Computed values

crystal & symmetry & theory & worst-axis resistivity scaling figure of merit ρ$_0$ × λ [×10⁻¹⁶ Ω m²] \\
\hline
NiAs-type BiRh & - & DFT (r2SCAN) & 11.7 \\
Al$_5$Zn$_3$Ba$_2$ & #115 & DFT (r2SCAN) & 26.9 \\
Ru$_2$NbMg & #123 & DFT (r2SCAN) & 11.7 \\
Ta$_3$As & #15 & DFT (r2SCAN) & 42.5 \\